Simulation summary

| compound | symmetry | theory | result |
|---|---|---|---|
| Y3Mg7Ir4 | C2/m | DFT (r2SCAN) | interband ε2 (0.5 eV) 74; interband ε2 (0.75 eV) 58; interband ε2 (1 eV) 40; interband ε2 (1.25 eV) 32; interband ε2 (1.5 eV) 27; interband ε2 (2 eV) 21 |
| Ti3Cu4Si2 | No. 189 | DFT (r2SCAN) | electrons per atom (filled shells, Ti 3d) 3.0; band centre from the Fermi level (filled shells, Ti 3d) -1.98 eV; electrons per atom (filled shells, Cu 3d) 9.7; band centre from the Fermi level (filled shells, Cu 3d) -3.64 eV; electrons per atom (filled shells, Si 3p) 3.4; band centre from the Fermi level (filled shells, Si 3p) -3.55 eV |
| Y3Pd3Al8 | C2/m | DFT (r2SCAN) | width of hyperbolic range 0.00 eV; mean interband ε2 from 800 to 2500 nm 41 |
| TaNbMo2B4 | No. 38 | DFT (r2SCAN) | interband ε2 (3 eV) 15; interband ε2 (5 eV) 16 |